Calculated properties

one boron atom introduced into the amorphous Ti37Al27C36 structure (mean over cells) was studied in r²SCAN (remark: not checked against measurements; a most stable site has a host atom moved to another place, and a lower one may have been missed; a learned potential made the glass), where its zero-point correction to the activation energy of diffusion equals -0.04 eV.